gas-phase dissociative electron attachment e⁻ + CH2OMe → CH3OCH⁻ + H, parent molecule: methoxymethyl radical by PBE0-D3(BJ)//ωB97X-D3(BJ) (remark: not checked against measurements) -> thermochemical reaction threshold ΔE(0 K) 3.77 eV
the gas-phase dissociative ionization e⁻ + Sn(dmamp) → Sn⁺ + dmamp + 2 e⁻, dmamp: 1-dimethylamino-2-methyl-2-propoxo by ωB97M-V//ωB97X-D3(BJ) (remark: not checked against measurements) -> thermochemical reaction threshold ΔE(0 K) 10.76 eV
the gas-phase dissociative ionization e⁻ + AsH2(OiPr) → AsH(OiPr)⁺ + H + 2 e⁻ by ωB97M-V//ωB97X-D3(BJ) (remark: not checked against measurements) -> thermochemical reaction threshold ΔE(0 K) 10.57 eV
gas-phase dissociative ionization e⁻ + TaEtCl4 → TaCl4 + C2H5⁺ + 2 e⁻ by r²SCAN-D4//ωB97X-D3(BJ) (remark: not checked against measurements) -> thermochemical reaction threshold ΔE(0 K) 10.40 eV